r2SCAN gives the Bi<sub>S</sub> defect (next to 1 Nb and 2 W) in a sheet of NbS<sub>6</sub>W<sub>2</sub> (1 in 30) (remark: doubtful) a work function of 5.8 eV.
PBEsol gives ordered Na<sub>0.75</sub>Li<sub>0.25</sub>H (No. 221) an energy of formation of -0.2 eV/atom.
r2SCAN+D3(BJ) gives β-GaS (P63/mmc) a lattice constant a of 3.579 Å, a lattice constant c of 15.55 Å, a density of 3.919 g/cm³, a mean distance to the nearest neighbour of 2.326 Å and a mean spacing of the layers of 7.777 Å. When GaS (P63/mmc) is measured, a = 3.59, c = 15.49 Å (hexagonal, layered) and the density is 3.86 g/cm³ (hexagonal (lamellar)).
MACE-MPA-0 (machine-learned potential) gives AlAs<sub>5</sub>Ga<sub>3</sub>In<sub>2</sub>P (No. 8) a volume of 25 Å³/atom.